DFT results

Task: estimate the r²SCAN with HSE06 band edges result for nickel incorporated on the tantalum sublattice (Ni$_{Ta}$) in anosovite-type Ta$_3$N$_5$ (8f position, 6-fold N coordination at mean distance 2.09 Å, μ$_i$ set to the elemental phases) (remark: not checked against measurements).
Answer: defect formation energy at mid-gap 6.89 eV and equilibrium charge state for a mid-gap Fermi level -2 e

Task: estimate the PBEsol + defect scattering theory result for Ru on Al's site in Ru2Al3 [I4/mmm] (the 2a Al site) (remark: not checked against measurements).
Answer: average residual resistivity per at.% over crystal directions, dilute limit 64.0 μΩ cm per at.%

Task: estimate the HSE06 on r²SCAN+rVV10 geometries result for an O vacancy at the 180° domain boundary on the (010) plane in polar Pca2₁ HfO$_2$ (with the tetragonal pattern kept and the polar layers in register, at -1% biaxial strain across the polar axis, charge +2, defect at (0.25, 0.25, 0.25) of the non-polar parent's cell, 4-fold O site, one defect per 53 Å² of wall, wall moving with oxygen staying in its cation tetrahedron) (remark: not checked against measurements).
Answer: ΔE‡ for motion of the undefected domain wall, same area of wall 0.193 eV

Q: What does rev-vdW-DF2 give for one boron atom substituting for nickel in the uppermost plane of the nickel-terminated (100) face of delta-Ni$_2$Si (lattice parameters b < a < c) (remark: this method missed its lab check on pure metals; the clean slab may be magnetic)?
A: The B-for-Ni substitutional energy with μ(B) = E(BH$_3$, gas) − (3/2)E(H$_2$, gas) and μ(Ni) = E(FM bulk Ni) per atom is -0.28 eV.

Task: estimate the ωB97X-D3(BJ) result for gaseous W(OMe)4⁻ (doublet, anion of: tetramethoxotungsten).
Answer: shortest centre–ligand W–O bond distance 1.909 Å, center-to-ligand d$_{max}$(W–O) 2.003 Å, smallest O–W–O bond angle 88 ° and max. bond angle O-W-O 175 °

Task: estimate the ωB97M-V//ωB97X-D3(BJ) result for the unimolecular decomposition of gaseous Sr(OH)⁺ to OH⁺ and atomic strontium (remark: not checked against measurements).
Answer: dissociation energy at 0 K 11.91 eV

Q: What does r2SCAN meta-GGA give for a Ga atom (bonded to 4 O at 1.82 to 1.89 Å) (the lower in coupling of 2 such) in amorphous InGaZnO4 (cooled at 270 K/ps) (defect-free, quenched sample 8) (remark: such values missed their lab check; a learned potential made the glass)?
A: The ⁷¹Ga NMR quadrupolar coupling parameter C_Q is 12.1 MHz and the EFG asymmetry parameter η is 0.41.

Q: What does HSE06 on r²SCAN geometries give for a Ga atom (bonded to 4 O; 3.93 Å from the defect) at interstitial H (charge -1; as H on metal; nearest metals Zn at 1.7 Å, Zn at 2.1 Å, Ga at 2.5 Å, In at 3.2 Å and Zn at 3.4 Å) in amorphous In-Ga-Zn oxide (In:Ga:Zn = 1:3:2) (remark: such values missed their lab check; a learned potential made the glass; usually not the lowest form at this charge)?
A: The ⁷¹Ga NMR quadrupolar coupling parameter C_Q is -22.3 MHz.

Q: What does HSE06 on r²SCAN geometries give for an O atom (bonded to 2 In, 1 Ga and 1 Zn; 3.10 Å from the defect) at interstitial H (charge +1; as a hydroxyl; nearest metals In at 2.5 Å, Zn at 2.5 Å, In at 2.7 Å, In at 2.7 Å and Zn at 2.7 Å) in non-crystalline In–Ga–Zn oxide with [In]:[Ga]:[Zn] = 1:1:2 (remark: such values missed their lab check; a learned potential made the glass)?
A: The ¹⁷O QCC (C_Q) is 3.31 MHz.

Q: What does r²SCAN+rVV10 give for one Co atom on free-standing monolayer 1H-MoSe2 with one Se vacancy in the upper face (where it lands from above) (remark: this method missed its lab check)?
A: The height relative to the layer mid-plane (negative below) is 1.67 Å.

Task: estimate the r2SCAN meta-GGA result for iron incorporated on the aluminum sublattice (Fe$_{Al}$) in ordered Sc$_{0.125}$Al$_{0.875}$N [Cm, no. 8] (atomically ordered alloy, substitution at the 2a Wyckoff site, 4 neighbouring N atoms, average site–N distance 1.91 Å).
Answer: shortest Fe–N bond length, q = +3 1.75 Å, off-center distance of the Fe dopant, charge state +3 0.02 Å, shortest Fe–N bond length, q = +2 1.81 Å, off-center distance of the Fe dopant, charge state +2 0.03 Å, shortest Fe–N bond length, q = +1 1.85 Å and off-center distance of the Fe dopant, charge state +1 0.00 Å

Q: What does HISS give for a Si dangling bond (backed by two O and one Si) with added H near the interface of SiO2 on Si(001) (model 2) (0.9 Å into the a-SiO$_2$ from interface 1) (remark: one site in one model; a nearby site is lower; a lower state of another sort isn't counted; a lower structure may be missing; the same calculation in HSE06 missed its lab check)?
A: The energy released on binding a free H atom, with the defect in charge state 0 both before and after is 3.81 eV.